DFT results

Ge$_3$Si$_3$N$_8$ (R3, No. 146), In$_{Ge}$ defect, sublattice concentration 1/6 | N12 | total magnetization of the cell 1 μ_B | highest spin magnetic moment among all atomic sites 0.408 μ_B
CdFe$_2$O$_4$ (I4$_1$/amd, No. 141), neutral F$_{i}$ defect, 28-atom supercell | r2SCAN | total magnetization of the cell 1 μ_B | highest spin magnetic moment among all atomic sites 3.972 μ_B
orthorhombic CdP$_2$, Sc$_{Cd}$ defect, sublattice concentration 1/16 | r2SCAN | total magnetization of the cell 1 μ_B | highest spin magnetic moment among all atomic sites 0.392 μ_B
YHBrI, neutral V$_{Y}$ defect in a sheet, 36-atom supercell | vdW-DF2 | total magnetization of the cell 3 μ_B